Task: estimate the HSE06 on r2SCAN geometries result for an O atom (bonded to 1 In and 2 Ga; 3.12 Å from the defect) at an O vacancy holding one H (charge -1; as H on metal; the missing O was bonded to 1 In, 1 Ga and 2 Zn; nearest metals Ga at 2.0 Å, In at 2.1 Å, Zn at 2.3 Å, Zn at 2.4 Å and In at 3.6 Å) in amorphous form of InGaZnO<sub>4</sub> (remark: such values missed their lab check; a learned potential made the glass; it may ionize in a larger cell; metals trap two of the electrons, and in HSE06 such forms are almost never as stable as charge +1).
Answer: C_Q (e²qQ/h) of ¹⁷O 5.61 MHz